Calculated properties

Interstitial B in OsAl [Pm-3m] (under 1 bar each of B2H6 and H2, if no compound forms) was studied in RPBE on rescaled r²SCAN geometries (remark: not checked against measurements; beyond the dilute limit, so only a formal value), where its log10 of the solubility in B atoms per host atom (400 °C) equals -1.9 and its log10 of the solubility in B atoms per host atom (800 °C) equals 0.8.